Simulation summary

[HSE06+BSE] PtSe2 [R-3m], two-dimensional (2D) nanosheet, 1-layer slab: E_B of the lowest-lying direct exciton = 0.501 eV, excitation energy of the lowest-lying bright excitonic state = 1.724 eV